formula  symmetry  theory  result
ScFe₃Si₂  Pmmn  r2SCAN meta-GGA  bulk modulus 140 GPa
Sc₂SeS₂(001) slab  C2/m  r2SCAN meta-GGA  surface energy 0.67 J/m2